Computed values

Ag (metallic silver) in Fm-3m, free-standing 1.55 nm diameter [100] nanowire, 45 atoms per repeat, 300 K, current along the wire by RPBE on rescaled r2SCAN geometries (remark: not checked against measurements) → ballistic Landauer conductance at μ − EF = -0.2 eV 15.8 G₀, ballistic Landauer conductance at μ − EF = -0.1 eV 16.3 G₀, ballistic Landauer conductance at μ − EF = +0.1 eV 19.6 G₀, ballistic Landauer conductance at μ − EF = +0.2 eV 16.6 G₀
Sn-substituted perovskite CaTiO₃ (6 Sn on Ti sites per 8 formula units), one quasi-random cell, stress-free, space group P21 by HSE06 on r2SCAN+rVV10 geometries (remark: not checked against measurements) → theoretical band gap Eg 4.73 eV
Nb in Im-3m, free-standing 3.05 nm thick (110) film, 13 atomic layers by PBEsol on rescaled r2SCAN geometries (remark: this method missed its lab check on elements' work functions) → WF 4.61 eV
gas-phase dissociative ionization e⁻ + SeMe(NCO) → Se(NCO)⁺ + CH3 + 2 e⁻ by B2GP-PLYP-D3(BJ)//ωB97X-D3(BJ) (remark: not checked against measurements) → 0 K thermochemical threshold energy 11.53 eV
isolated neutral Y–I diatomic system, lowest electronic state found, positive if the I end is positive by scalar-relativistic r2SCAN → μ(R = 0.35 Å) -2.18 D, μ(R = 0.4 Å) 1.44 D, μ(R = 0.45 Å) -0.55 D, μ(R = 0.5 Å) -2.94 D, μ(R = 0.6 Å) -3.27 D, μ(R = 0.7 Å) -2.73 D
SiC (carborundum) in F-43m, Ti on Si's site at the extrinsic stacking fault on (111), charge 0 by r²SCAN → QTAIM charge of Ti in the site adjacent to the fault plane 1.84 e, nearest-neighbor distance of Ti on the site nearest the fault plane 2.002 angstrom, QTAIM charge of Ti at a site remote from the fault 1.82 e, nearest-neighbor distance of Ti far from the fault 1.999 angstrom, V_rel (far from the fault) 5.3 Å^3
Cl-atom loss on electron ionization of gaseous GaClI (products: GaI⁺ + Cl + 2 e⁻) by CCSD(T)//ωB97X-D3(BJ) (remark: not checked against measurements) → 0 K thermochemical threshold energy 11.23 eV
amorphous HfO₂ with 6.7×10¹⁴ F atoms/cm², reaction Hf* + 4 F* + 2 CH4(g) → Hf vacancy + HfF2(CH3)2(g) + 2 HF(g) at a top Hf atom (originally bonded to 5 F and 1 O), 1.19 nm² cell by rev-vdW-DF2//r2SCAN+rVV10 (remark: r2SCAN+rVV10 missed its lab check on which materials etch; one patch of a glass that a learned potential made; the surface is metastable, as it has a lower form) → overall reaction energy, normalized per atom removed 7.98 eV
the transition state of the gas-phase protolysis MoOF4 + N2H4 → MoO(NH2NH)F3 + HF, singlet path by ωB97X-D3(BJ) → magnitude of ν_imag 806 cm-1, sum of Hirshfeld atomic charges Σq over the fragment from reactant 1 -0.39 e
wurtzite gallium mononitride, vanadium substituting for gallium, in the growth that favours it most, with chemical potentials relative to the elements of -1.41 eV for V and 0 eV for Ga by r2SCAN with HSE06 band edges (remark: not checked against measurements) → defect formation energy ΔHD,q (q = +2, EF = EV) -2.00 eV, defect formation energy ΔHD,q (q = +1, EF = EV) -0.62 eV, defect formation energy ΔHD,q (q = 0, EF = EV) 1.37 eV, midgap formation energy 0.99 eV
single Y adatom on a free-standing pristine 1T-PtSe₂ monolayer, at the transition state for passing through by r2SCAN+rVV10 (remark: the spin state depends on the k-mesh) → Y magnetic moment (Hirshfeld) 0.01 μ_B, spin moment of the whole cell (N↑ − N↓) 1 μ_B
a shorted capacitor of wurtzite Al0.75Sc0.25N (0001) between N-ended TaN(111) electrodes, 8 cation planes thick, ordered alloy with zigzag chains of the rarer cation, rock-salt TaN strained to fit the film, abrupt single-domain model by r2SCAN+rVV10 (remark: not checked against measurements) → principal strain ε_min of the electrode constrained to the film lattice (negative if compressive) 3.4 %, electrode ε1 (higher principal value, matched to film, tensile +) 4.1 %
In dangling bond (backed by two As and one O) with added H near the interface of HfO2 on In-terminated InAs(001), 0.2 Å into the InAs from interface 1, the upper cation-terminated (001) face of InAs against HfO2 by HSE (remark: one site in one model; a lower structure may be missing; not checked against measurements) → binding energy (positive if bound) relative to interstitial H 7.1 Å into the InAs (Fermi level at the VBM of InAs) -0.27 eV, binding energy (positive if bound) relative to interstitial H 7.1 Å into the InAs (Fermi level at mid-gap of InAs) -0.02 eV, binding energy (positive if bound) relative to interstitial H 7.1 Å into the InAs (Fermi level at the CBM of InAs) 0.22 eV
amorphous SiO₂ surface with an OH density of 4.1 nm⁻², reaction [C4H12NSi]* + Ru(acac)2(CO)2 → [C4H12NSi]Ru(acac)2(CO)* + CO (Ru(acac)2(CO)2 = bis(acetylacetonato)dicarbonylruthenium) at a full inhibitor layer of bis(dimethylamino)dimethylsilane (bound by SiMe2(NMe2)2 + H* → SiC4H12N* + C2H7N; 2.1 per nm²), less one molecule per cell,, 1.45 nm² cell, gas at 10 Pa by transition-state theory on HSE06-D3(BJ)//r2SCAN+rVV10 (remark: not checked against measurements; one patch of a glass that a learned potential made; the reference layer relaxed to a lower form; the slab has a lower form; with estimated vibrations) → log10 of the rate constant from the adsorbed state in s⁻¹ at 250 °C -11.7
the aqueous equilibrium [Cu(H2O)6]²⁺ + C2H6O2 ⇌ [Cu(C2H6O2)(H2O)5]²⁺ + H2O, ligand, in any protonation state: ethylene glycol by ωB97M-V/SMD//B3LYP-D4 with no outer waters (remark: this method missed its lab check; the method's mean absolute error on like measurements is 8.1 log units) → decadic logarithm of the complexation constant at 25 °C 0.2, standard Gibbs free energy of reaction at 25 °C -0.9 kJ/mol
amorphous Al₂O₃ capped with amorphous ZrO₂, Zr atom (bonded to 5 O at 1.99 to 2.32 Å; 2.3 Å from the defect's centre; 2.0 Å into the amorphous ZrO2 from the interface) at an O vacancy (charge +2; 3.1 Å into the amorphous ZrO2 from the interface) in a stack by r2SCAN ΔSCF on HSE06 geometries (remark: atoms' shifts narrowly missed their lab check; one small model of the interface; includes a wider rearrangement of the stack) → ΔBE (Zr 3d, same atom, with defect minus without) 0.71 eV
the gas-phase reaction SiH3Cl + NH3 → SiH2Cl(NH2) + H2 by PBE0-D3(BJ) → molar enthalpy of reaction, Δ_rH_m, at 298 K -50.4 kJ/mol, ΔrS(298 K, 1 bar) -19 J/(mol K)
the aqueous conversion of [CdCl(OH)(H2O)3] (distorted trigonal bipyramidal, singlet) to [CdCl(OH)(H2O)] (T-shaped, singlet), balanced by liquid water by r2SCAN-D4/SMD//B3LYP-D4 with no outer waters (remark: not checked against measurements) → ΔG°(25 °C) 12.0 kJ/mol
ReO(NH₂) → Re(NH₂) + O (gas phase) by B2GP-PLYP-D3(BJ)//ωB97X-D3(BJ) (remark: not checked against measurements) → BDE at 0 K 6.96 eV
pristine Mo(110), reaction tBuCOOH → C5H9O* + O* + H* (in which further bonds part too; tBuCOOH = pivalic acid), 1.12 nm² cell by RPBE//r2SCAN+rVV10 (remark: r2SCAN+rVV10 missed its lab check on barriers) → activation barrier from the adsorbed state 0.49 eV, TS energy relative to separated reactants 0.18 eV
NbSi2 in P6222, interstitial P by RPBE (remark: not checked against measurements) → formation energy relative to the most stable P site in the extreme Nb-rich limit, where a native defect has zero formation energy 4.25 eV, formation energy relative to the most stable P site in the extreme Si-rich limit, where a native defect has zero formation energy 2.17 eV, formation energy above that of the most favorable P site, for chemical potentials at the middle of their allowed range 3.20 eV
gas-phase dissociative electron attachment e⁻ + InMe2(CF3) → InMe(CF3)⁻ + CH3 by CCSD(T)//ωB97X-D3(BJ) (remark: not checked against measurements) → 0 K thermochemical threshold energy 0.57 eV
Co_5 on bare Si(100)-p(2×2) featuring buckled surface dimers, no passivation, lowest flat-lying form by r2SCAN+rVV10 (remark: an atom lies within the surface; the flat form isn't level) → smallest Co-Co separation within the cluster 2.32 angstrom, d_min to surface Si 2.17 angstrom, sum of the Hirshfeld spin moments of the cluster atoms 2.8 μ_B, adhesion energy from a single-point free-cluster reference at the supported geometry (positive if bound) 13.07 eV
reaction CH₃CHF(g) + e⁻ → CH₃CH⁺(g, rearranged) + F⁻(g) + e⁻, parent molecule: 1-fluoroethyl radical by PBE0-D3(BJ)//ωB97X-D3(BJ) (remark: not checked against measurements) → 0 K thermochemical threshold energy 9.33 eV
wurtzite AlN alloyed with Y at 8.33% of cation sites, where Y-containing and Y-free basal cation planes alternate, stress-free, Al44Y4N48 cell by r²SCAN (remark: not checked against measurements) → a 3.168 angstrom, lattice constant c 5.035 angstrom
InP:Cd (F-43m, N_Cd = 7.3×10²⁰ cm⁻³, 3.7% of In sites), periodic array of neutral dopants, at the undoped r2SCAN+rVV10 lattice by r²SCAN (remark: not checked against measurements) → direction-averaged linear strain of the lattice at zero stress -0.035 %, dopant-induced linear strain normalized to dopant density -0.48 Å^3, theoretical bandgap shift caused solely by the dopants' lattice strain 0.006 eV
amorphous InGaZnO4 of low density (5.53 g/cm³), O atom (bonded to 2 In and 2 Zn; to 2 In and 1 Zn without the defect; 3.68 Å from the defect) at interstitial H (charge -1; as a hydroxyl; nearest metals Ga at 2.3 Å, Zn at 2.4 Å, Zn at 2.7 Å, Ga at 2.8 Å and In at 2.9 Å) by r²SCAN (remark: not checked against measurements; a learned potential made the glass; metals trap two of the electrons, and in HSE06 such forms are almost never as stable as charge +1; without the cell's charged background, about 0.2 eV higher per unit of positive charge; with the core hole its sign may differ) → initial-state chemical shift of the O 1s binding energy from its mean in the defect-free film 0.34 eV, change in the atom's initial-state O 1s binding energy on introducing the defect 0.75 eV
tetragonal PbTiO₃(001) film (space group P4mm) between two short-circuited SrO-terminated SrRuO₃(001) electrodes, 17 cation planes thick, ending in TiO2, cubic perovskite SrRuO3 strained to fit the film, abrupt single-domain model, with Al in place of all the outermost cations at its top interface, polarized toward the top interface, reached by spontaneous reversal from the opposite polarity, planes counted from the interface that the polarization points away from by r2SCAN+rVV10 (remark: not checked against measurements) → N(EF) in cation plane 13 1.7e-05 per eV per cation, N(EF) in cation plane 14 8.1e-05 per eV per cation, N(EF) in cation plane 15 0.00078 per eV per cation, N(EF) in cation plane 16 0.0030 per eV per cation, N(EF) in cation plane 17 0.00056 per eV per cation
TiB₂ (titanium diboride) in P6/mmm, O trapped at a vacancy of Ti, O next to 2 B by r²SCAN → shortest O-B interatomic distance 1.48 angstrom, distance from O to the nearest ideal Ti lattice site (vacant) 1.27 angstrom
fully passivated Ge(100)-2×1 with one OH on each dimer atom along one side of the row and one H on each along the other, band of the torsion of CH3 bonded to N (mixed with the skeletal bend at Hf bonded to three N and O; 2 modes per cell) at the reacting site after the step O-H* + Hf(NMe2)4 → O-Hf(NMe2)3* + HNMe2, 1.3 nm² cell by r2SCAN+rVV10 (remark: the product may have lower forms) → harmonic band position averaged over modes with intensities as weights 309 cm-1, harmonic wavenumber ν̃ of the deuterated analogue (D instead of H) 265 cm-1
t-Hf₀.₅Zr₀.₅O₂ (101) slab in vacuum (P42/nmc, 6 cation layers), indexed on a 3.6 × 3.6 × 5.2 Å cell, Hf and Zr in alternate planes, 1×2 cell, bare by r2SCAN+rVV10 (remark: not checked against measurements) → cation layer 1–2 spacing (numbering from the higher-E_vac side) 2.901 angstrom, cation layer 2–3 spacing (numbering from the higher-E_vac side) 2.939 angstrom, cation layer 3–4 spacing (numbering from the higher-E_vac side) 2.940 angstrom, cation layer 4–5 spacing (numbering from the higher-E_vac side) 2.947 angstrom, cation layer 5–6 spacing (numbering from the higher-E_vac side) 2.904 angstrom
interstitial Ag in amorphous Na₂Si₂O₅, charge 0, mean over cells by r2SCAN+rVV10 on r2SCAN geometries (remark: not checked against measurements; a learned potential made the glass) → barrier to diffuse 10 Å from its lowest-energy site 0.98 eV